When monoclinic GdKGeS$_{4}$ (P2$_{1}$, No. 4) is calculated with r2SCAN+rVV10 shifted to the HSE06 gap, the refractive index at 589 nm (nearly perpendicular to the ab plane) is 2.24, the refractive index at 589 nm (along b) is 2.31 and the refractive index at 589 nm (at 4° from a) is 2.37.

When monoclinic ordered Rb$_{1.5}$Na$_{0.5}$AuAs (Pm, No. 6) is calculated with r2SCAN+rVV10 shifted to the HSE06 gap, the refractive index at 589 nm (at 32° from c) is 2.70, the refractive index at 589 nm (at 47° from a) is 3.79 and the refractive index at 589 nm (along b) is 4.23.

We ran r2SCAN+rVV10 shifted to the HSE06 gap on RbHgBrCl2 (Cmcm) and found that its refractive index at 589 nm (along a) is 1.93, its refractive index at 589 nm (along b) is 1.95 and its refractive index at 589 nm (along c) is 1.93.

We ran r2SCAN+rVV10 shifted to the HSE06 gap on monoclinic BiYCaSe$_{4}$ (P2/m, No. 10) and found that its refractive index at 589 nm (at 8° from c) is 2.89, its refractive index at 589 nm (nearly perpendicular to the bc plane) is 3.10 and its refractive index at 589 nm (along b) is 3.16.

We ran r2SCAN+rVV10 shifted to the HSE06 gap on KTl2SeF (P2_1/m, #11) and found that its refractive index at 589 nm (along c) is 2.72, its refractive index at 589 nm (along b) is 3.39 and its refractive index at 589 nm (along a) is 3.50.

We ran r2SCAN shifted to the HSE06 gap on Gd2HfO5 (Cmcm) and found that its refractive index at 589 nm (along a) is 1.90, its refractive index at 589 nm (along b) is 1.95 and its refractive index at 589 nm (along c) is 1.93.

When tetragonal MnCaGe (P4/nmm, No. 129) is calculated with r2SCAN shifted to the HSE06 gap, the refractive index at 589 nm (across c) is 4.21 and the refractive index at 589 nm (along c) is 4.13.

When CsNa2Ca2F7 (I4/mmm) is calculated with r2SCAN shifted to the HSE06 gap, the refractive index at 589 nm (across c) is 1.43 and the refractive index at 589 nm (along c) is 1.44.

When triclinic C$_{9}$H$_{8}$N$_{4}$O$_{2}$S (P$\bar{1}$, No. 2) is calculated with r2SCAN+rVV10 shifted to the HSE06 gap, the refractive index at 589 nm (at 45° from a) is 1.74, the refractive index at 589 nm (at 14° from c) is 1.93 and the refractive index at 589 nm (at 42° from b) is 2.11.

We ran r2SCAN+U shifted to the HSE06 gap on MnZrTaO6 (P42nm) and found that its refractive index at 589 nm (across c) is 2.16 and its refractive index at 589 nm (along c) is 2.37.

We ran r2SCAN shifted to the HSE06 gap on Pb2Zn3(PO4)2(TeO3)2 (P21/c) and found that its refractive index at 589 nm (nearly perpendicular to the ab plane) is 1.93, its refractive index at 589 nm (at 9° from a) is 2.01 and its refractive index at 589 nm (along b) is 2.02.

When monoclinic Ca$_{2}$Al$_{2}$SnSi$_{6}$O$_{18}$(OH)$_{2}$·2H$_{2}$O (P2$_{1}$/c, No. 14) is calculated with r2SCAN shifted to the HSE06 gap, the refractive index at 589 nm (along b) is 1.57, the refractive index at 589 nm (at 23° from a) is 1.57 and the refractive index at 589 nm (at 12° from c) is 1.59.